Computed values

r²SCAN+rVV10 run on La6Sb5Se in C2/m finished: volume = 33.7 Å³ per atom
r2SCAN meta-GGA run on YNiGa2Al4 in P4/mmm finished: permittivity at 633 nm (ε1) = 4.8, permittivity at 633 nm (ε2) = 22
r²SCAN+U run on monoclinic VFeO3 in No. 14 finished: hole mass (at 16° from [10−1]) = 22 m_e, hole mass (along b) = 22 m_e, hole mass (at 8° from [101]) = 49 m_e
r2SCAN meta-GGA run on trigonal Ga2AgSc3 in No. 164 finished: states at the Fermi level = 0.61 per eV per atom
r2SCAN meta-GGA run on CsBC4N4 in I41/a finished: electron density of states mass = 16 m_e, effective density of conduction states at 300 K = 1.7e+21 per cm³, distance to the next conduction band = 0.00 eV, hole mass = 14 m_e, hole density of states mass = 14 m_e, effective density of valence states at 300 K = 1.3e+21 per cm³
r²SCAN shifted to the HSE06 gap run on hexagonal Ba7H12Br2 in No. 174 finished: refractive index at 589 nm (across c) = 1.99, refractive index at 589 nm (along c) = 1.97
r²SCAN+U run on Mn12O7F17 in P1 finished: formation energy = -2.59 eV per atom
r2SCAN meta-GGA run on monoclinic Zn3Cr4Mo2C3 in No. 15 finished: mean Bader charge (Mo) = 0.92 e, mean Bader charge (Cr) = 0.91 e, mean Bader charge (Zn) = -0.30 e, mean Bader charge (C) = -1.53 e